Computed values

a bilayer of GaSe-type In2SSe (S-In-In-Se from the bottom) in AbbA BccB stacking, sites lettered from the bottom, anions in capitals | optB86b-vdW (remark: not checked against measurements; sensitive to the choice of valence shells) | interlayer gap Δz between the interfacial atomic planes 2.967 Å
parallel heterobilayer of CdCl2 on HfSe2 with AbC AbC stacking, stacking listed bottom to top, anions in uppercase, layers strained to a common in-plane lattice constant | r²SCAN+rVV10 (remark: not checked against measurements) | interlayer gap Δz between the interfacial atomic planes 3.093 Å | electrostatic potential jump from the vacuum below to the vacuum above 61.6 mV | interlayer shear mode frequency in the rigid-layer approximation 15.0 1/cm | wavenumber of the rigid-layer breathing mode 29.1 1/cm | electron transfer from the bottom layer to the top layer -1.40 ×10¹² cm⁻²